Computed values

CsKBe2Br6 in Cm, No. 8, -1.5% (100) biaxial strain
functional: DFT-PBEsol
atomic volume: 30.8 Å3/atom

GaAlB2N4 in R3m, No. 160, +1% (0001) biaxial strain, out-of-plane dimension fixed
functional: LAK
elastic strain energy: 2.363 meV per atom
mean in-plane stress (negative in compression): 5.681 GPa

PbTi2O5 in Pmmn, No. 59, under 4.5 GPa
functional: DFT-PBEsol
minimum optical phonon frequency ω_min at the Γ point (imaginary modes negative): 31.34 cm^-1
ε∞ (isotropic average): 6.623
polarization-averaged long-wavelength refractive index: 2.574

o-HfO2 in Pca21, No. 29, -2% (001) biaxial strain
functional: DFT-r2SCAN
longest Hf–neighbour distance in the first coordination sphere: 2.206 angstrom
lattice strain perpendicular to the (001) planes: 1.299 %

Mg3Zn2Se2Te3 in Imm2, No. 44
functional: DFT-HSE06
atomic volume: 29.0 Å3/atom

TiW3 in P4/mmm, No. 123
functional: DFT-PBEsol
phonon resistivity ρph perpendicular to c at T = 300 K: 5.972 μΩ·cm
c-axis electron-phonon resistivity at 300 K: 6.756 μΩ·cm
electron-phonon coupling strength λ: 0.297
conduction-electron mean free path at 300 K: 12.20 nm

Al3GaP2As2 in Amm2, No. 38, +1.6% [100] uniaxial strain, lateral dimensions fixed
functional: DFT-PBEsol
minimum optical phonon frequency ω_min at the Γ point (imaginary modes negative): 74.23 cm^-1

TiSnTaSe6 in P3m1, No. 156, +2% (10-10) biaxial strain
functional: BEEF-vdW
density of electronic states g(E) within roughly 0.2 eV on either side of the Fermi level: 0.394 states/eV per atom
elastic strain energy: 3.147 meV per atom
mean in-plane stress (negative in compression): 1.010 GPa

AlTe in Fm-3m
functional: DFT-HSE06
atomic volume: 24.5 Å3/atom

InGa3AsSb3 in P3m1, No. 156
functional: r²SCAN+SOC
atomic volume: 28.9 Å3/atom

α-Co in P63/mmc, No. 194, [1-100] axis strained uniaxially by +1%
functional: DFT-r2SCAN
magnetic moment: 1.73 Bohr magnetons per atom
observed: unstrained Co (P63/mmc): saturation moment per atom = 1.72 μB (from saturation magnetisation)

WMo2 in P4/nmm
functional: DFT-HSE06
remark: doubtful: it includes the strain energy of another functional's geometry
formation energy from the elements: 0.01 eV atom⁻¹

NaLuS2 in R-3m, +3% biaxial strain in the (0001) plane, other dimensions held
functional: DFT-PBEsol
minimum optical phonon frequency ω_min at the Γ point (imaginary modes negative): 106.8 cm^-1
ε∞ (isotropic average): 5.336
polarization-averaged long-wavelength refractive index: 2.310
birefringence n∥ − n⊥ relative to the optic axis: -0.345

In2GaTe2Se in P-3m1
functional: DFT-PBEsol
ħω_p (directional average): 6.410 eV
basal-plane Drude plasma energy ħω_p: 6.590 eV
unscreened plasma frequency along c: 6.033 eV
direction-averaged ρλ: 12.06 10⁻¹⁶ Ω m²
in-plane ρ0 × λ (⊥ c): 11.48 10⁻¹⁶ Ω m²
ρ0λ along c: 13.40 10⁻¹⁶ Ω m²

ZrAu2Al in Immm, No. 71
functional: DFT-HSE06
calculated band gap: 0.00 eV

InGa2BP4 in R3m, No. 160, -0.5% (0001) biaxial strain
functional: DFT-r2SCAN
atomic volume: 19.2 Å3/atom